Calculated properties

Within HSE06, TlPbNaBr6 in P312, No. 149 is found to have a formation energy of -1.0 eV/atom.

Within mBEEF, Ag3CuCl4 in I-42m is found to have a formation energy of -0.6 eV/atom.

Within MACE-MPA-0 (machine-learned potential), NaKCsAs in P-3m1, No. 164 is found to have a formation energy of -0.4 eV/atom.

In3GaP4 in Amm2 was studied in r2SCAN, where its formation energy equals -0.4 eV/atom.

Within optB88-vdW, Zr2Hf3Sc in P-62m, No. 189 (remark: doubtful: it includes the strain energy of another functional's geometry) is found to have a formation energy of 0.0 eV/atom.

Within PBEsol, CsCuGe2 in P42/mmc (remark: doubtful: it relaxed to a cell whose proportions differ from the given one's by over 8%) is found to have a formation energy of 0.5 eV/atom.

MoZr2 in P-3m1, No. 164 was studied in LDA (remark: doubtful: it includes the strain energy of another functional's geometry), where its formation energy equals 0.0 eV/atom.

AlPdTi in P63/mmc, No. 194 was studied in vdW-DF3-opt1 (remark: doubtful: it includes the strain energy of another functional's geometry), where its formation energy equals -0.7 eV/atom.

Zn2SrBaO2S2 in P3m1, No. 156 was studied in r2SCAN, where its formation energy equals -2.0 eV/atom.

AgCuSr2F8 in Fmmm, No. 69 was studied in HSE06, where its formation energy equals -2.8 eV/atom.

Within LDA, Cu2CdZnO4 in I-42m (remark: doubtful: it includes the strain energy of another functional's geometry) is found to have a formation energy of -1.1 eV/atom.

Within BEEF-vdW, Ti4Pd3PtGe4 in P-43m is found to have a formation energy of -0.6 eV/atom.

ZnCs2GeTe4 in I-42m, No. 121 was studied in PBEsol, where its formation energy equals -0.6 eV/atom.

Within PET-OMat-S+D3(BJ) (machine-learned potential), InAl2Ga4P4Sb3 in Cm is found to have a formation energy of -0.2 eV/atom.

Within BLYP, Al3Ag2Y in P6/mmm, No. 191 is found to have a formation energy of -0.4 eV/atom.

Y2IrNiB2N2 in P-4m2 was studied in TPSS, where its formation energy equals -1.2 eV/atom.

Ga2CuAgO4 in P-6m2, No. 187 was studied in PBEsol, where its formation energy equals -1.4 eV/atom.

In5Ga2As3Bi4 in R3m was studied in r²SCAN+SOC (remark: doubtful: it includes the strain energy of another functional's geometry), where its formation energy equals -0.1 eV/atom.

ScGeTe in P4/nmm, No. 129 was studied in PBEsol, where its formation energy equals -0.9 eV/atom.

Al4In2As3PSb2 in C2, No. 5 was studied in HSE06, where its formation energy equals -0.4 eV/atom.

Within r2SCAN, WNbSbP in Imm2, No. 44 is found to have a formation energy of -0.2 eV/atom.

Within PBEsol, Zn2Sn2S3Se in P3m1, No. 156 is found to have a formation energy of -0.5 eV/atom.

Within r2SCAN, NaNbO2 in R3m is found to have a formation energy of -2.5 eV/atom.

Within LDA, Zn4Se2STe in Pm, No. 6 is found to have a formation energy of -0.5 eV/atom.

Within MS-B86bl, Ca2Al2Se5 in Ima2 is found to have a formation energy of -1.3 eV/atom.

Within vdW-DF-cx, W3SnS7Se in P3m1 is found to have a formation energy of -0.7 eV/atom.

RuK2O2Cl4 in I4/mmm, No. 139 was studied in AM05, where its formation energy equals -1.3 eV/atom.

Within PBEsol, Ag3K3P2 in R-3m, No. 166 is found to have a formation energy of -0.3 eV/atom.

Within TPSS, LiNaS in P42/mmc, No. 131 is found to have a formation energy of -1.2 eV/atom.

AlGa2BSb4 in P3m1, No. 156 was studied in HSE06 (remark: doubtful: it includes the strain energy of another functional's geometry), where its formation energy equals 0.0 eV/atom.

Zn2Cd3Se2S2Te in Imm2, No. 44 was studied in optPBE-vdW, where its formation energy equals -0.6 eV/atom.

Within PBEsol, Zn3Hg2SSe4 in R3m, No. 160 is found to have a formation energy of -0.5 eV/atom.